Calculated properties

Ta₄GaGeC₂ in P6̄m2 | DFT (PBEsol) | calculated band gap 0.00 eV
HfThCl₈ in I4̄m2 | r2SCAN+D3(BJ)-ATM | calculated band gap 3.74 eV
TiVAl₂ in P4/mmm | r2SCAN meta-GGA | calculated band gap 0.00 eV
K₂AuCuSe₂ in C2/m | TASK | calculated band gap 2.20 eV
Li₂GaAlSe₂S₂ in C2, on the lattice of Li2InAlSe2S2 | HSE06 hybrid DFT | calculated band gap 2.87 eV
Li₂SiSe₃ in Imm2, on the lattice of Li2GeSe3 | B3LYP | calculated band gap 2.12 eV
ScBN₂ in R3m | HSE06 hybrid DFT | calculated band gap 2.95 eV
Se₅S₃ in P1, at 2 GPa | HSE06+D3 | calculated band gap 2.26 eV
CsY₂TlSe₄ in P6̄m2, -1% uniaxial strain along [0001] | DFT (PBEsol) | calculated band gap 1.32 eV
RbSrH₂F in P4/mmm | CAM-B3LYP | calculated band gap 6.81 eV
Cu₂NiZrO₄ in P2/m | HSE06 hybrid DFT | calculated band gap 3.10 eV
LiSc₂NbO₆ in R3 | HSE12s | calculated band gap 5.72 eV
KNa₂VSe₄ in I4̄2m | DD-r2SCANH | calculated band gap 2.49 eV
half-Heusler NbRuSb in F-43m | HSE06 hybrid DFT | calculated band gap 1.06 eV
CrWCu₂Al₂ in P4mm | HSE06 hybrid DFT | calculated band gap 0.00 eV
D022 VNi₃ in I4/mmm, +2.25% shear strain between [100] and [001] | DFT (PBEsol) | calculated band gap 0.00 eV
ordered Mg₀.₄Cd₀.₆S in R3m, -0.75% biaxial strain in the (0001) plane | r2SCAN meta-GGA | calculated band gap 2.15 eV
Hf₂NbC₃ in C2/m | BEEF-vdW | calculated band gap 0.00 eV
AgSnSb in F-43m, +2.25% uniaxial strain along [001], other dimensions held | vdW-DF2 | calculated band gap 0.00 eV
Ti2CuPd5 in I4/mmm, -1.2% biaxial strain in the (001) plane | HSEsol | calculated band gap 0.00 eV
B1 AlN | GW (G0W0@HSE06) | calculated band gap 6.96 eV; vs measured: AlN (hexagonal): band gap = 6.2 eV (300 K, direct)
Ti₃NbPdPt in I4/mmm | DFT (PBEsol) | calculated band gap 0.00 eV
Ga2TiO5 in Cmcm | DFT (PBEsol) | calculated band gap 2.90 eV
ordered Ga₀.₅Al₀.₅N in P4̄m2, +0.8% biaxial strain in the (001) plane | DFT-LDA | calculated band gap 2.91 eV